First-principles data

AlAs2Cl2Nb (space group P2/m)
functional: r²SCAN+D3(BJ)
a-axis length: 6.220 Å
cell length b: 3.018 Å
c-axis lattice parameter: 6.677 Å
ρ: 4.544 g/cm³
mean distance to the closest neighbouring atom: 2.527 Å
β (conventional cell): 96.82 degrees

ordered Hf0.5Zr0.5Cl4 (space group P2)
functional: PBE+D3(BJ)
a-axis length: 6.191 Å
cell length b: 7.372 Å
c-axis lattice parameter: 6.306 Å
ρ: 3.370 g/cm³
mean distance to the closest neighbouring atom: 2.388 Å
β (conventional cell): 108.7 degrees

potassium silver fluoride K2AgF4 (space group Cmmm)
functional: DFT (PBE)
a-axis length: 6.331 Å
cell length b: 11.42 Å
c-axis lattice parameter: 3.822 Å
ρ: 3.149 g/cm³
mean distance to the closest neighbouring atom: 2.310 Å
minimum Ag–neighbor distance d_min: 2.076 Å

barium strontium titanium oxide BaSr2Ti3O9 (space group P-3m1), under biaxial strain of +1% in the (0001) plane
functional: DFT (PBE)
a-axis length: 5.677 Å
c-axis lattice parameter: 6.838 Å
ρ: 5.222 g/cm³
mean distance to the closest neighbouring atom: 2.154 Å
shortest O–neighbor distance in the first coordination shell: 1.993 Å
longest O–neighbour distance in the first coordination sphere: 2.001 Å